{"formula": "W", "sg": "Im-3m, no. 229", "case": "iodine atoms randomly occupying tungsten lattice sites, 3.0 per 100 lattice sites", "xc": "r2SCAN on PBEsol geometries", "approximate percentage of the projected density of states at EF on W atoms [%]": 98, "approximate percentage of the projected density of states at EF on I atoms [%]": 2}
{"formula": "amorphous solid Ti36Al54N10", "case": "melt-quenched", "xc": "r2SCAN on PBEsol geometries", "remark": "a learned potential made the glass", "rough fraction of the site-projected N(EF) on Ti sites [%]": 88, "rough fraction of the site-projected N(EF) on Al sites [%]": 10, "rough fraction of the site-projected N(EF) on N sites [%]": 2}